Simulation summary

Calculations on Ta2Mo3C5 in P-6m2 with GGA-PBEsol yield a mean density of states in a window of roughly ±0.2 eV centred on E_F of 0.419 states/eV per atom. With r²SCAN+rVV10, we obtain for Hf2ZrMoN4 in P3m1 ((0001) biaxial strain, ε = +2%) a mean density of states in a window of roughly ±0.2 eV centred on E_F of 0.316 states/eV per atom. Calculations on TaWO4 in Cmmm with LAK yield a mean density of states in a window of roughly ±0.2 eV centred on E_F of 0.387 states/eV per atom. With WC, we obtain for a sheet of CoO2 (+1.6% uniaxial strain in its plane, at right angles to a shortest lattice vector) a mean density of states in a window of roughly ±0.2 eV centred on E_F of 0.672 states/eV per atom, a spin polarization around the Fermi energy of -86.01 % and a max. atomic spin moment m_s of 0.745 Bohr magnetons. With r²SCAN, we obtain for HfZn2Ge in P4/mmm a mean density of states in a window of roughly ±0.2 eV centred on E_F of 0.339 states/eV per atom, an average Fermi velocity of 7.722 10⁵ m/s, a shear modulus (VRH average) of 59.85 GPa, an aggregate Young's modulus Y (VRH) of 153.0 GPa, an elastic stiffness constant C11 of 205.4 GPa and an elastic stiffness constant C12 of 84.72 GPa. With GGA-PBEsol, we obtain for Be4ReGa in F-43m a mean density of states in a window of roughly ±0.2 eV centred on E_F of 0.537 states/eV per atom. With GGA-PBE, we obtain for WGeSi in I4mm a mean density of states in a window of roughly ±0.2 eV centred on E_F of 0.177 states/eV per atom. Calculations on TiCrC in P3m1 (on the lattice of TiWC) with optB88-vdW yield a mean density of states in a window of roughly ±0.2 eV centred on E_F of 0.921 states/eV per atom, an average Fermi velocity of 1.722 10⁵ m/s, a spin polarization around the Fermi energy of -37.27 % and a max. atomic spin moment m_s of 0.878 Bohr magnetons. With optB88-vdW, we obtain for HfGeSi in Fdd2 a mean density of states in a window of roughly ±0.2 eV centred on E_F of 0.329 states/eV per atom, a shear modulus (VRH average) of 83.81 GPa, an aggregate Young's modulus Y (VRH) of 202.6 GPa, a Voigt-Reuss-Hill Poisson ratio ν_VRH of 0.208, a polycrystalline longitudinal sound velocity of 5.066 km s⁻¹ and a v_t (polycrystal) of 3.074 km s⁻¹. Calculations on CrNiSTe in P3m1 with GGA-PBE (remark: doubtful: the run may have ended in a false, metastable or unconverged electronic or spin state) yield a mean density of states in a window of roughly ±0.2 eV centred on E_F of 1.666 states/eV per atom, an average Fermi velocity of 1.363 10⁵ m/s and a max. atomic spin moment m_s of 0.000 Bohr magnetons. Calculations on PtAgCuAl in Pmmm (uniaxially strained by -0.5% along [010]) with optB88-vdW yield a mean density of states in a window of roughly ±0.2 eV centred on E_F of 0.373 states/eV per atom, an average Fermi velocity of 7.336 10⁵ m/s, an E(ε) − E(0) of 0.067 meV/atom and a uniaxial stress (tension positive) of -0.273 GPa. With r²SCAN, we obtain for niobium monocarbide in P6_3/mmc (same cell size and shape as NbN) a mean density of states in a window of roughly ±0.2 eV centred on E_F of 0.542 states/eV per atom and an average Fermi velocity of 4.359 10⁵ m/s. Calculations on Ag5CuSn2 in Pmm2 with PBEsol+D3 yield a mean density of states in a window of roughly ±0.2 eV centred on E_F of 0.280 states/eV per atom. With GGA-PBE, we obtain for ordered ZnTe0.75Se0.25 in Pm-3m a mean density of states in a window of roughly ±0.2 eV centred on E_F of 0.470 states/eV per atom. Calculations on RhNiAl2 in P4/mmm ((001) biaxial strain, ε = -2.4%) with GGA-PBE yield a mean density of states in a window of roughly ±0.2 eV centred on E_F of 0.375 states/eV per atom and an average Fermi velocity of 5.234 10⁵ m/s. Calculations on tungsten disulfide in P4_2/mnm with GGA-PBEsol yield a mean density of states in a window of roughly ±0.2 eV centred on E_F of 0.517 states/eV per atom.